Computed values

compound; symmetry; system; theory; result
tantalum carbide Ta₂C; P-3m1; K diffusion via vacancies, on Ta's site, paired with a vacancy of Ta; r2SCAN meta-GGA; "K magnetic moment in the lowest-energy configuration 0 Bohr magnetons; ground-state relaxation volume 4.0 Å^3; d_min(K-C) in the lowest-energy configuration 2.74 Å; d_min(K-Ta) in the lowest-energy configuration 2.80 Å"
Ni2Al3; P-3m1; K migration by the vacancy mechanism, on Al's site, paired with a vacancy of Al; r2SCAN meta-GGA; "K magnetic moment in the lowest-energy configuration 0 Bohr magnetons; ground-state relaxation volume 2.3 Å^3; d_min(K-Al) in the lowest-energy configuration 3.28 Å; d_min(K-Ni) in the lowest-energy configuration 3.40 Å"